Calculated properties

At the r2SCAN+rVV10 level, tetrakis(dimethylamido)hafnium adsorbed on a full inhibitor layer of HCOOH (bound by HCOOH → CHO2* + ½ H2; 7.6 per nm²), less one molecule per cell, on clean (0001) facet of Ru (1.57 nm² cell) shows a shortest Hf–H distance between the molecule and an inhibitor (Hf in the molecule, H in the inhibitor) of 2.88 Å, a Hf height of the precursor above the pristine layer's top heavy atom of 3.7 Å and a Bader net charge of the adsorbate of 0.05 e.
At the r2SCAN+rVV10 level, (cyclopentadienyl)trimethoxohafnium adsorbed on a full inhibitor layer of bis(dimethylamino)dimethylsilane (bound by SiMe2(NMe2)2 → SiC4H12N* + C2H6N*; 1.3 per nm²) on clean (110) facet of W (1.48 nm² cell) shows a shortest Hf–H distance between the molecule and an inhibitor (Hf in the molecule, H in the inhibitor) of 3.32 Å, a Hf height of the precursor above the pristine layer's top heavy atom of 2.8 Å and a Bader net charge of the adsorbate of -0.02 e.